Crystal  Space group  Case  Functional  Result
TaInSe2  P-6m2  -  r²SCAN+rVV10  volume per atom 23 Å³ per atom
Mg3Li4GeAs2  P3m1  -  r²SCAN  net spin moment 0.0 μB/atom
Nb2Br7F3  C2  -  r²SCAN+rVV10  formation energy from the elements -1.7 eV atom⁻¹
Cu2Rb3Cl7  Ccce  -  HSE  calculated minimum vertical gap between the valence and conduction bands 2.68 eV; mass density 3.09 g/cm^3
PbCa2  Fm-3m  temperature: 300, doping: 20  r²SCAN's bands with HSE06's correction to the gap (with spin-orbit coupling)  calculated band gap with SOC (negative for band overlap) 0.71 eV
MoCrAl2O6  R3  -  r²SCAN+U  formation energy from the elements -2.7 eV atom⁻¹
CoO2  Pnma  -  r²SCAN+rVV10  mass density 5.62 g/cm^3; cohesive energy E_c 4.72 eV atom⁻¹; total DOS at the Fermi energy 0.076 per eV per atom
MgGeB2O6  C2/c  -  r²SCAN  mass density 4.42 g/cm^3; signed distance to the hull of all other phases (positive above) 64 meV atom⁻¹; cohesive energy E_c 5.92 eV atom⁻¹
FeLaSrO4  I4mm  -  r²SCAN linear response, mean field  linear-response MFA antiferromagnetic transition temperature T_N 856 K
Co3NaH6  C2/m  -  r²SCAN  volume per atom 9 Å³ per atom
NaMg2InTe4  Pmn21  -  r²SCAN+rVV10  volume per atom 36 Å³ per atom
IrBa2H5  P4/nmm  -  GGA-PBE  volume per atom 17 Å³ per atom
Cr7Se9Cl3  P1  -  r²SCAN  volume per atom 22 Å³ per atom
AlMnCa2O5  Ima2  -  r²SCAN  formation energy from the elements -3.0 eV atom⁻¹
wurtzite MgS  P63mc  -  r²SCANh  net spin moment 0.0 μB/atom
K2CO3  P63/mmc  -  r²SCAN  net spin moment 0.0 μB/atom